| compound | space group | theory | net magnetic moment [μB per atom] |
|---|---|---|---|
| B₂Co₂MnNi | Fmm2 | r2SCAN+rVV10 | 1.08 |
| ordered MnFeHf₀.₅Zr₀.₅Si₂ | C222 | r2SCAN+rVV10 | 0.96 |